Calculated properties

When an O atom (bonded to 2 In, 1 Ga and 1 Zn; 3.24 Å from the defect) at interstitial H (charge -1; as H on metal; nearest metals Zn at 1.5 Å, Ga at 2.5 Å, Ga at 2.7 Å, In at 2.9 Å and Ga at 3.0 Å) in amorphous InGaZnO4 (cooled at 3 K/ps) is calculated with HSE06 on r2SCAN geometries (remark: such values missed their lab check; a learned potential made the glass; usually not the lowest form at this charge; includes a lasting rearrangement of the glass), the ¹⁷O quadrupole coupling C_Q (eQV_zz/h) is 2.21 MHz.